Simulation summary

formula, symmetry, case, functional, remark, surface formation energy [J m⁻²]
RbAu (rubidium auride), Pm-3m, "(1 1 0) face, 17.8 Å thick film", RPBE, doubtful: it includes the strain energy of another functional's geometry, 0.1
AlNbO4 (aluminum niobate), Pbcn, "(0 1 0) face, 5.6 Å thick film", SevenNet-0 (machine-learned potential), -, 0.7